Computed values

According to r²SCAN, CsNaMg2SbAs (space group Imm2) has a mean separation ⟨d⟩ between arsenic and its 4 closest neighbors of 2.699 Å.

At the r²SCAN level, Mg2Ge2PAs3 (space group C2) shows a mean separation ⟨d⟩ between arsenic and its 4 closest neighbors of 2.524 Å.

According to r²SCAN, ZnSiPAs (space group Cc) has a mean separation ⟨d⟩ between arsenic and its 4 closest neighbors of 2.403 Å.

At the HSE06 level, Co4As2P2SeS3 (space group P1) shows a mean separation ⟨d⟩ between arsenic and its 4 closest neighbors of 2.319 Å.